Calculated properties

(11-20)-oriented ordered In0.4Ga0.2Al0.4As surface in R3m, 8.3 Å thick by PET-OMAD-S+D3(BJ) (machine-learned potential) => surface energy γ 0.85 J/m^2